r2SCAN on r2SCAN+rVV10 geometries predicts that the adsorbed product of the step O-Mg(EtCp)* + O3 → O-Mg(EtCpO3)* (earlier: Mg(EtCp)2 binds at O-H and loses EtCp as EtCpH) on silanol-terminated SiO₂ (α-cristobalite, (101) face) with 4.9 single ≡Si–OH sites per nm² (adsorption density 0.61 nm⁻²) (remark: the product may have lower forms) has a vacuum level with the adsorbate relative to that of the adsorbate-free surface of 0.66 eV.

r2SCAN on r2SCAN+rVV10 geometries predicts that intact adsorbed SiCl4 on hydroxylated anatase TiO₂(001) surface (4.7 terminal OH/nm²) (adsorption density 0.78 nm⁻²) (remark: the real surface's full reconstruction is left out) has a vacuum level with the adsorbate relative to that of the adsorbate-free surface of 0.16 eV.

r2SCAN on r2SCAN+rVV10 geometries gives intact adsorbed PH3 on fluorinated monoclinic HfO2(001), with 7.6 bridging F per nm² (coverage 0.95 per nm²) (remark: one of several forms of this termination; the surface is metastable, as it has a lower form) a vacuum level with the adsorbate relative to that of the adsorbate-free surface of -0.73 eV.

r2SCAN on r2SCAN+rVV10 geometries gives intact adsorbed Zr(NMe2)4 on a-Al₂O₃ (7.2 OH/nm²) (adsorption density 0.45 nm⁻²) (remark: one small patch, and a learned potential made the glass; the surface is metastable, as it has a lower form; at best metastable, as a reacted form is lower) a vacuum level with the adsorbate relative to that of the adsorbate-free surface of -0.36 eV.

r2SCAN on r2SCAN+rVV10 geometries predicts that reacted SiMe3Cl (split into C3H9Si (on Si) and Cl (on Si)) on clean Si(111)(2×2), adatom–rest-atom model (adsorption density 0.65 nm⁻²) (remark: the real surface's full reconstruction is left out; other products may be lower) has a vacuum level with the adsorbate relative to that of the adsorbate-free surface of -0.13 eV.

r2SCAN on r2SCAN+rVV10 geometries gives the adsorbed product of the step O-H* + Ta(NMe2)5 → O-Ta(NMe2)4* + HNMe2 on Ge(100)(2×1) with 0.5 ML OH and 0.5 ML H paired on each dimer, with OH confined to one side of the row (adsorption density 0.78 nm⁻²) (remark: the product may have lower forms) a vacuum level with the adsorbate relative to that of the adsorbate-free surface of -0.50 eV.

r2SCAN on r2SCAN+rVV10 geometries gives reacted Cl2 (split into 2 × Cl (on Si)) on bare Si0.5Ge0.5(100), with buckled dimers (p(2×2)) (coverage 0.82 per nm²) (remark: one random arrangement of the alloy; other products may be lower) a vacuum level with the adsorbate relative to that of the adsorbate-free surface of 0.32 eV.

r2SCAN on r2SCAN+rVV10 geometries predicts that intact adsorbed CO on AlN(0001) with 0.75 F per top-layer Al atom (adsorption density 1.00 nm⁻²) (remark: the slab has an unscreened polarization field; a bond of the surface opens) has a vacuum level with the adsorbate relative to that of the adsorbate-free surface of 0.31 eV.